Calculated properties

compound  space group  case  functional  remark  result
C14 YOs₂ (101̄0)  -  thickness t = 13.6 Å  MACE-MPA-0 (machine-learned potential)  -  surface energy σ 1.8 J/m^2
Ni₆AuCu₂Sn₃  P3̄m1  -  MACE-MPA-0 (machine-learned potential)  -  c44 28.91 GPa; ν_H 0.416; longitudinal acoustic velocity (polycrystalline average) 4.285 km/s; v_t (polycrystal) 1.622 km/s; Θ_D (elastic) 228.1 K
ordered Sn₀.₅Ge₀.₂₅Si₀.₂₅  P3m1  neutral vacancy on the Sn sublattice (V_Sn) (site 3 of 4), relative to the pure elements, supercell of 32 atoms  WC  doubtful: it includes the strain energy of another functional's geometry  formation energy 2.6 eV
InS  P63/mmc  sheet, 3 layers  PBE0@PBE  -  E_vac − E_CBM 4.2 eV